Simulation summary

| crystal | symmetry | system | method | result |
|---|---|---|---|---|
| Al3NiZr2 | R-3m | (11-23)-oriented surface | r2SCAN | work function Φ 4.02 eV |
| RbCu2I3 | Cmcm | - | the RPA on the volume (on r2SCAN's orbitals) | V_0 (RPA) 33.17 Å³ per atom |
| SZr3 | Cmcm | (010)-oriented surface | r2SCAN | specific surface energy 1.39 J/m^2 |
| Hf2N3Ti | P6_3/mmc | - | r2SCAN | enthalpy of formation -1.79 eV atom⁻¹ |
| LuMnSn2 | Pbam | - | r2SCAN | volume per atom 22.0 Å³ per atom |
| copper zinc silicon selenide | Pmn2_1 | - | HSE06 | total magnetic moment per atom 0.00 Bohr magnetons per atom |
| BaO9V4 | P2/c | - | r2SCAN+U | total magnetic moment per atom 0.00 Bohr magnetons per atom |
| Ag3AsSe3 | R3c | - | r2SCAN | total magnetic moment per atom 0.00 Bohr magnetons per atom |